{"formula": "BiSc4Te3", "sg": "P6_3/mmc", "xc": "r2SCAN meta-GGA", "calculated density [g/cm3]": 6.14, "ΔE vs. competing phases [meV per atom]": 5, "cohesion energy [eV/atom]": 4.37, "DOS at EF [per eV per atom]": 0.54}
{"formula": "YZnSn2", "sg": "P4/nmm", "xc": "r2SCAN+rVV10", "bulk modulus [GPa]": 70}
{"formula": "Nd3CuGe3 (20-1)", "sg": "C2/m", "xc": "r2SCAN meta-GGA", "remark": "on (20−1), next to Nd", "r²SCAN co-adsorption energy of adjacent CH4 fragments [eV]": -0.20}
{"formula": "Sr3CdS4", "sg": "P-43m", "xc": "r2SCAN meta-GGA", "magnetic moment per atom [μB per atom]": 0.0}
{"formula": "Na2MgGeO4 (101)", "sg": "I-4", "xc": "r2SCAN meta-GGA", "remark": "may be polar", "surface energy per unit area [J/m2]": 1.1}
{"formula": "LaHf4N6", "sg": "Cmcm", "case": "neutral N vacancy (VN)", "xc": "r2SCAN meta-GGA", "ΔM_tot per vacancy [μ_B]": 0.00}
{"formula": "Pd21Ge8", "sg": "I4_1/a", "xc": "r2SCAN meta-GGA", "calculated density [g/cm3]": 10.76, "ΔE vs. competing phases [meV per atom]": -3, "cohesion energy [eV/atom]": 4.51, "DOS at EF [per eV per atom]": 0.28, "experiment": "density = 10.92 g/cm³ (Pt8Al21 type)"}
{"formula": "TlCu4Se3 (101)", "sg": "P4/mmm", "xc": "r2SCAN meta-GGA", "work function [eV]": 4.5}